Calculated properties

At the r2SCAN+rVV10 level, Sc-doped orthorhombic Pbcn HfO<sub>2</sub> with 6.25% of cation sites doped and charge-compensating O vacancies on 1.56% of O sites (clamped to the polar phase's (001) plane at -3% biaxial strain, in its own lowest orientation, one quasi-random Hf30Sc2O63 cell) shows an effective coordination number of Sc of 5.4, a mean interatomic distance from Sc to its bonded neighbors of 2.065 Å, an effective coordination number of Hf of 5.7, a mean interatomic distance from Hf to its bonded neighbors of 2.064 Å, an effective coordination number of O of 2.9 and a mean interatomic distance from O to its bonded neighbors of 2.065 Å.
At the DD-RSH-CAM level, a Zn atom occupying a Mo lattice site in rhombohedral molybdenum disulphide shows a shortest Zn–S separation, defect charge 0 of 2.47 Å, an off-center displacement of Zn (charge state 0) of 0.06 Å, a shortest Zn–S separation, defect charge -1 of 2.46 Å, an off-center displacement of Zn (charge state -1) of 0.03 Å, a shortest Zn–S separation, defect charge -2 of 2.46 Å and an off-center displacement of Zn (charge state -2) of 0.05 Å.